DFT results

CoTiTeO6 (space group P-31c) by r2SCAN+U -> largest phonon frequency in the Brillouin zone 721 cm-1, centroid of the phonon DOS 394 cm-1, first-moment Debye temperature 756 K, widest gap in the phonon density of states 19 cm-1, ZPVE 73.3 meV atom⁻¹, constant-volume specific heat capacity at 298 K 0.495 J g⁻¹ K⁻¹
rhombohedral Ag2 C2 O6 Zn1 (space group R-3) by r²SCAN -> largest phonon frequency in the Brillouin zone 1514 cm-1, maximum longitudinal phonon frequency at the Gamma point 1514 cm-1, centroid of the phonon DOS 477 cm-1, first-moment Debye temperature 916 K, widest gap in the phonon density of states 344 cm-1, ZPVE 88.8 meV atom⁻¹
Ni2MnTi3(PO4)6 (space group R3) by r2SCAN+U -> largest phonon frequency in the Brillouin zone 1278 cm-1, maximum longitudinal phonon frequency at the Gamma point 1278 cm-1, centroid of the phonon DOS 491 cm-1, first-moment Debye temperature 941 K, widest gap in the phonon density of states 209 cm-1, ZPVE 91.3 meV atom⁻¹
Al2SbP (space group P-4m2) by r2SCAN+rVV10 -> largest phonon frequency in the Brillouin zone 426 cm-1, maximum longitudinal phonon frequency at the Gamma point 426 cm-1, centroid of the phonon DOS 248 cm-1, first-moment Debye temperature 475 K, widest gap in the phonon density of states 49 cm-1, ZPVE 46.1 meV atom⁻¹